DFT results

crystal & symmetry & system & functional & result & observed \\
\hline
rock-salt RbBr & Fm-3m & -3% uniaxial strain along [001] & PBE+D3(BJ) & calculated minimum direct band gap 4.390 eV & unstrained RbBr (rocksalt, Fm-3m): band gap = 7.4 eV \\
CHgRu$_3$ & Pm-3m, no. 221 & same cell size and shape as Fe$_3$HgC & LAK & DOS near E$_F$ (about ±0.2 eV) 1.098 states/eV per atom & - \\